PBEsol (partly with r²SCAN force constants) + T-matrix and Boltzmann transport run on 3C-SiC (space group F-43m, No. 216), Pb substitutional on C (PbC), defect conc. 1E20/cm3, q = +3, 3 unpaired e⁻, excl. free-carrier scattering (remark: the same calculation in r2SCAN missed its lab check on dopants that give free carriers; the defect's scattering is probably a little low; leaves out scattering by the defect's spin or reorientation; from a small supercell, whose images affect the defect strongly) finished: mean phonon-defect scattering rate τ⁻¹ at a frequency of 2 THz = 97 ns⁻¹, mean phonon-defect scattering rate τ⁻¹ at a frequency of 3 THz = 50 ns⁻¹, mean phonon-defect scattering rate τ⁻¹ at a frequency of 4 THz = 24 ns⁻¹, mean phonon-defect scattering rate τ⁻¹ at a frequency of 6 THz = 52 ns⁻¹, mean phonon-defect scattering rate τ⁻¹ at a frequency of 8 THz = 160 ns⁻¹, mean phonon-defect scattering rate τ⁻¹ at a frequency of 12 THz = 180 ns⁻¹
PBEsol (partly with r²SCAN force constants) + T-matrix and Boltzmann transport run on monoclinic Ga2O3, Ce substitutional on Ga (CeGa), 1×10²⁰ defects per cm³ on octahedral gallium sites, each of charge +1, ignoring scattering by free electrons and holes (remark: the same calculation in r2SCAN missed its lab check on dopants that give free carriers; the defect's scattering is probably a little low; the longest shear waves are probably too slow) finished: mean phonon-defect scattering rate τ⁻¹ at a frequency of 1 THz = 1.6 ns⁻¹
r²SCAN + T-matrix and Boltzmann transport run on ZnInGaO4 (space group R3m), Y on Ga's site, ordered model, neutral, 1e20 defects/cm³ (remark: this method missed its lab check; the real, disordered material conducts heat much less well) finished: mean phonon-defect scattering rate τ⁻¹ at a frequency of 1.5 THz = 0.69 ns⁻¹, mean phonon-defect scattering rate τ⁻¹ at a frequency of 2 THz = 5.5 ns⁻¹
r²SCAN + T-matrix and Boltzmann transport run on B4 ZnO, Sb substitutional on Zn (SbZn), charge state +2, 1 unpaired electron, free-carrier scattering neglected, defect concentration 1 × 10²⁰ cm⁻³ (remark: this method missed its lab check on dopants that give free carriers; the defect's scattering is probably a little low; leaves out scattering by the defect's spin or reorientation) finished: mean phonon-defect scattering rate τ⁻¹ at a frequency of 1.5 THz = 220 ns⁻¹, mean phonon-defect scattering rate τ⁻¹ at a frequency of 2 THz = 66 ns⁻¹, mean phonon-defect scattering rate τ⁻¹ at a frequency of 3 THz = 70 ns⁻¹, mean phonon-defect scattering rate τ⁻¹ at a frequency of 4 THz = 63 ns⁻¹